DFT results

hybrid DFT (HSE06) run on diamond-cubic germanium, Bi–S complex (Bi(Ge)–S(Ge)), at the measured lattice, charge 0, spin 1/2, about Cs symmetry, nucleus: Ge with 4 Ge at 2.44 to 2.45 Å, 2.44 Å from the atom with the most spin, mean of 2 alike (remark: this charge is never the stable one; sensitive to the k-mesh; the isotropic part lacks core polarization) finished: isotropic hyperfine coupling A_iso of the ⁷³Ge nucleus = -21.0 MHz, ⁷³Ge anisotropic hf coupling A_aniso (A∥ = A_iso + 2A_aniso) = -2.52 MHz
DD-PBE0 on HSE06 geometries run on argutite (germanium oxide), Zn atom occupying a Ge lattice site, charge 0, spin 1, about Cs symmetry, nucleus: Ge with 6 O at 1.82 to 1.95 Å, 1.95 Å from the atom with the most spin (remark: the isotropic part lacks core polarization) finished: isotropic hyperfine coupling A_iso of the ⁷³Ge nucleus = 6.59 MHz, ⁷³Ge anisotropic hf coupling A_aniso (A∥ = A_iso + 2A_aniso) = -0.15 MHz
r2SCAN on HSE06 geometries run on zinc blende SiGe, Se atom occupying a Si lattice site, an ordered alloy, charge +1, spin 1/2, about Td symmetry, nucleus: Ge with 4 Si at 2.40 Å, 7.69 Å from the atom with the most spin, mean of 12 alike (remark: the isotropic part lacks core polarization) finished: isotropic hyperfine coupling A_iso of the ⁷³Ge nucleus = -1.61 MHz, ⁷³Ge anisotropic hf coupling A_aniso (A∥ = A_iso + 2A_aniso) = -0.11 MHz